DFT results

* VWC (vanadium tungsten carbide) (I-4m2, no. 119): PET-MAD-S 1.6 (machine-learned potential) ΔHf -0.2 eV per atom
* D022 TiAl3 (I4/mmm), +1.6% uniaxial strain along [001]: PBE DOS near EF (about ±0.2 eV) 0.421 states/eV per atom, average Fermi velocity 4.780 10⁵ m/s, total energy per atom referenced to zero strain 2.425 meV atom⁻¹, uniaxial stress (tension positive) 3.227 GPa
* A15 V3Au: PBE DOS near EF (about ±0.2 eV) 1.761 states/eV per atom
* NbMoN2 (Imm2): PET-MAD-S 1.6 (machine-learned potential) bulk modulus 233 GPa